Calculated properties

Calculations on the reaction O-WF5* + H2S → O-WF4(SH)* + HF (co-reactant's ligand exchange; following O-H* + WF6 → O-WF5* + HF; the grafted W is bonded to one O of the surface) on α-cristobalite SiO2(101) at a hydroxyl coverage of 4.9 nm⁻² (one OH per silanol Si) (1.63 nm² cell) with r2SCAN+rVV10 yield a ΔE_ZPE for the forward barrier from the adsorbed state of 0.01 eV, a ΔZPE‡ relative to the separated reactants of 0.07 eV, a ΔZPE of adsorption prior to reaction of 0.06 eV and a ΔE_ZPE of reaction, separated products minus separated reactants of 0.03 eV.